an O vacancy with added S near the interface of amorphous Al2O3 on amorphous InGaZnO4, 0.2 Å into the amorphous InGaZnO4 from interface 1 | HSE (remark: one site in one model; the glass itself may hold the carrier; the passivant doesn't stay bonded at the defect; the defect moves or rebonds away from this site; includes a wider rearrangement of the stack; an unsure charge correction; its depth differs with its charge; this method missed its lab check) | trap energy ET − EV for the +6/+4 transition, with respect to the a-InGaZnO₄ valence band 2.08 eV
N_O point defect close to the interface of amorphous SiO₂ on amorphous InGaZnO₄, site with 1 Ga, 1 In and 1 Zn neighbors in amorphous InGaZnO₄, 2.5 Å away from interface 1 | r²SCAN (remark: one site in one model; a metastable level in HSE06; the glass itself may hold the carrier; includes a wider rearrangement of the stack; not converged with the cell's size; the same calculation in HSE06 missed its lab check) | trap energy ET − EV for the +2/+1 transition, with respect to the a-InGaZnO₄ valence band 1.46 eV | trap energy ET − EV for the +1/0 transition, with respect to the a-InGaZnO₄ valence band 0.44 eV
C_O with added H near the a-HfO₂/a-InGaZnO₄ interface, depth in a-InGaZnO₄ = 3.1 Å, relative to interface 1 | HISS (remark: one site in one model; a metastable level in HSE06; the passivant doesn't stay bonded at the defect; includes a wider rearrangement of the stack; an unsure charge correction; its depth differs with its charge; the same calculation in HSE06 missed its lab check) | trap energy ET − EV for the +6/+5 transition, with respect to the a-InGaZnO₄ valence band 1.06 eV